DFT results

r2SCAN+rVV10//rev-vdW-DF2 run on transfer of one hydrogen atom from H2O* to the surface, leaving OH*, on Rh(111) initially covered with 1.9 EtCp groups/nm², slab area 1.57 × 10⁻¹⁴ cm² per cell (remark: the same calculation in rev-vdW-DF2 missed its lab check on clean surfaces' barriers; the slab's lower magnetic state isn't used; it binds differently on the clean surface; the clean surface's cell may differ in width) finished: coverage-induced shift of the transition-state energy from its clean-surface value, both relative to the gas phase = -0.12 eV
RPBE//rev-vdW-DF2 run on dissociation of adsorbed SiH3N(CH3)2 into adsorbed SiH2N(CH3)2 and H on Co/Si-terminated CoSi(100) with 8.5 preadsorbed Cl atoms per nm², slab area 1.17 × 10⁻¹⁴ cm² per cell (remark: the surface itself rearranges; the layer rearranges into a higher form than its reference, and a lower one may exist; it binds differently on the clean surface) finished: coverage-induced shift of the transition-state energy from its clean-surface value, both relative to the gas phase = 2.54 eV
rev-vdW-DF2 run on transfer of one nitrogen atom from N2O* to the surface, leaving NO*, on Ir(111) initially covered with 1.9 EtCp groups/nm², slab area 1.61 × 10⁻¹⁴ cm² per cell (remark: this method missed its lab check on clean surfaces' barriers; the clean surface's cell may differ in width) finished: coverage-induced shift of the transition-state energy from its clean-surface value, both relative to the gas phase = 0.02 eV
RPBE//rev-vdW-DF2 run on the reaction Rh(CH2CHCH2)(CO)2* → Rh(CO)2* + CH2CHCH2* on Al/Rh-terminated RhAl(110) precovered with 15.8 Al per nm², 1.01 nm² cell (remark: the surface itself rearranges; DFT didn't follow the whole path; the saddle is mainly another motion than the bond's breaking; it binds differently on the clean surface) finished: coverage-induced shift of the transition-state energy from its clean-surface value, both relative to the gas phase = 0.33 eV
r2SCAN+rVV10//rev-vdW-DF2 run on SiHCl3* → SiCl3* + H* step on a NiSi(111) slab with Ni/Si termination and 1.9 Me-amd per nm² already adsorbed, 1.54 nm² cell, Me-amd: N,N'-dimethylacetamidinate (remark: the same calculation in rev-vdW-DF2 missed its lab check on clean surfaces' barriers; the layer rearranges into a higher form than its reference, and a lower one may exist; the search may have missed a lower arrangement of the layer; the clean surface's cell may differ in width) finished: coverage-induced shift of the transition-state energy from its clean-surface value, both relative to the gas phase = 0.15 eV
rev-vdW-DF2 run on reaction Mo((CH3)3CN)2(N(CH3)2)2* → Mo((CH3)3CN)2(CH3NCH2)(N(CH3)2)* + H* on Mo(321) precovered with 9.0 NH per nm², slab area 1.67 × 10⁻¹⁴ cm² per cell (remark: this method missed its lab check on clean surfaces' barriers; the layer rearranges into a higher form than its reference, and a lower one may exist; the search may have missed a lower arrangement of the layer; the clean surface's value is doubtful) finished: coverage-induced shift of the transition-state energy from its clean-surface value, both relative to the gas phase = 2.82 eV
rev-vdW-DF2 run on reaction Al(N(CH3)2)3* → Al(N(CH3)2)2* + N(CH3)2* on Al/Sc-terminated Al3Sc(111) precovered with 3.4 N(CH3)2 per nm², slab area 2.03 × 10⁻¹⁴ cm² per cell (remark: this method missed its lab check on clean surfaces' barriers; the layer rearranges into a higher form than its reference, and a lower one may exist; it binds differently on the clean surface) finished: coverage-induced shift of the transition-state energy from its clean-surface value, both relative to the gas phase = 1.52 eV
optB88-vdW//rev-vdW-DF2 run on surface reaction PtF4* → PtF3* + F* over PtSi(011), Si-terminated, axes b < a < c, with a preadsorbed Pt density of 12.7 per nm², slab area 1.58 × 10⁻¹⁴ cm² per cell (remark: the same calculation in rev-vdW-DF2 missed its lab check on clean surfaces' barriers; the layer has a lower arrangement that the search missed; the surface itself rearranges; counts from the reactant's rearranged layer; the top may be too high, as its layer is in a higher form than the reactant's; the layer is metastable; the top lies below the separated reactants or products) finished: coverage-induced shift of the transition-state energy from its clean-surface value, both relative to the gas phase = 1.56 eV
rev-vdW-DF2 run on cleavage of N2O* into NO* and N* on the (0001) face of ruthenium predosed with 3.1 Me-amd per square nanometre, 1.59 nm² cell, Me-amd: N,N'-dimethylacetamidinate (remark: this method missed its lab check on clean surfaces' barriers; the clean surface's cell may differ in width) finished: coverage-induced shift of the transition-state energy from its clean-surface value, both relative to the gas phase = 0.14 eV
rev-vdW-DF2 run on reaction NiCp(NO)* → Ni(Cp)* + NO* on Si-terminated NiSi2(111) precovered with 2.6 N(CH3)2 per nm², slab area 1.15 × 10⁻¹⁴ cm² per cell (remark: this method missed its lab check on clean surfaces' barriers; it binds differently on the clean surface) finished: coverage-induced shift of the transition-state energy from its clean-surface value, both relative to the gas phase = 0.27 eV
r2SCAN+rVV10//rev-vdW-DF2 run on the reaction AlH(CH3)2* → AlH(CH3)* + CH3* on Al-terminated γ-TiAl(110) precovered with 4.4 N(CH3)2 per nm², 1.37 nm² cell (remark: the same calculation in rev-vdW-DF2 missed its lab check on clean surfaces' barriers; the layer rearranges into a higher form than its reference, and a lower one may exist; only an estimate, as no saddle converged; the slab's lower magnetic state isn't used; the clean surface's value is doubtful; further bonds break past the saddle) finished: coverage-induced shift of the transition-state energy from its clean-surface value, both relative to the gas phase = 1.07 eV
rev-vdW-DF2 run on the reaction Si2Cl6* → 2 SiCl3* on Si-terminated CoSi2(111) precovered with 16.1 Si per nm², 1.12 nm² cell (remark: this method missed its lab check on clean surfaces' barriers; a lower path, on which other bonds change too, may exist; only an estimate, as no saddle converged; the clean surface's value is doubtful) finished: coverage-induced shift of the transition-state energy from its clean-surface value, both relative to the gas phase = -0.18 eV